Calculated properties

- C49 HfSi2 (Cmcm): r2SCAN+SOC density of states N(E) averaged over approximately EF ± 0.2 eV 0.237 states/eV per atom
- anatase-type ZrO2 (I41/amd): GGA-PBE C33 210.1 GPa, C44 21.44 GPa
- Ba2ZrMoO6 (Fm-3m), -3.6% uniaxial strain along [111], other dimensions held: DFT-LDA density of states N(E) averaged over approximately EF ± 0.2 eV 0.357 states/eV per atom, strain energy per atom 17.69 meV/atom, uniaxial tensile stress (negative in compression) -12.37 GPa
- CdHgSe2 (P3m1), -0.5% biaxial strain in the (0001) plane: r²SCAN strain energy per atom 0.458 meV/atom, mean biaxial stress (tension positive) -0.413 GPa